Crystal	Space group	Case	Method	Result
tetragonal CaCu2B2O6	I-42m	-	DFT-r2SCAN	density 3.78 g/cm³; energy above competing phases 61 meV/atom; cohesive energy 5.66 eV/atom
hexagonal Pd3Pt3BeSb2 (palladium platinum beryllium antimonide)	P-62m	-	DFT (LDA)	net moment 0.00 μB per atom
rhombohedral CaAlC (calcium aluminum carbide)	R-3m	(0001) surface	r2SCAN+rVV10	surface energy 0.88 J/m²
monoclinic Zr28Ti8TlIn7Pb6C20Bi6Te(001) slab	Cm	slab: large	the study of adsorption in BEEF-vdW (on RPBE's structures)	spread of the adsorption energy of H over BEEF-vdW's ensemble 0.06 eV; spread of the adsorption energy of OH over BEEF-vdW's ensemble 0.17 eV; spread of the adsorption energy of H less that of OH over BEEF-vdW's ensemble 0.12 eV